Cu3MnS4 (Pmn2_1); r2SCAN; N(EF): 0.42 per eV per atom
La4BiPS2 (P2/m); r2SCAN+rVV10; N(EF): 0.41 per eV per atom
Ni2PtZn (I-4m2); r2SCAN; N(EF): 0.67 per eV per atom
ZrRhPd (Cm); r2SCAN; N(EF): 0.42 per eV per atom
Co4In (I4/m); r2SCAN; N(EF): 0.71 per eV per atom
LaPd4Pt2 (I4/mmm); r2SCAN; N(EF): 0.67 per eV per atom
NaWO3 (Pm-3m); r2SCAN+U; N(EF): 0.17 per eV per atom
KNa4Cu3Cl12 (Im-3); r2SCAN; N(EF): 0.73 per eV per atom
CaPtAuGe2 (P4/nmm); r2SCAN; N(EF): 0.39 per eV per atom
La5Ir3In2 (I2_13); r2SCAN; N(EF): 1.11 per eV per atom
LaMg6Sn6 (Immm); r2SCAN; N(EF): 0.34 per eV per atom
Y3Mg3Ir2Pd (P-62m); r2SCAN; N(EF): 0.62 per eV per atom
V3S4 (P63/m); r2SCAN; N(EF): 0.15 per eV per atom
Hf4C2AsTe (P-6m2); r2SCAN; N(EF): 0.29 per eV per atom
La6ZnSn2 (P-62m); r2SCAN; N(EF): 0.73 per eV per atom
Sr2ZnFeO6 (Fm-3m); r2SCAN+U; N(EF): 0.45 per eV per atom